Simulation summary

At the r²SCAN+U level, LiVF<sub>5</sub> (space group C2/c) shows a ρ of 2.96 g/cm^3 and an E<sub>compound</sub> − E<sub>competing</sub> phases of 14 meV atom⁻¹.
According to r2SCAN meta-GGA, MoBe<sub>3</sub>(10-11) surface (space group R-3m) has an E<sub>surf</sub> of 3.13 J/m^2.
According to r2SCAN meta-GGA, Mn<sub>3</sub>Ir (space group P6<sub>3</sub>/mmc) has a maximum local moment m<sub>max</sub> of 3.75 μ_B, a saturation magnetic polarisation J<sub>s</sub> of 0.83 T, an unsigned degree of spin polarisation at E<sub>F</sub> of 33 % and an E(lowest non-FM order) − E(FM) of -333 meV per magnetic atom. Experimentally, Mn3Ir (L12 (AuCu3 type), Pm-3m) has an ordered moment of 2.6 μB (for Mn).
According to r²SCAN+rVV10, YInTe<sub>2</sub> (space group R-3m) has a calculated band gap E<sub>g</sub> of 0.00 eV.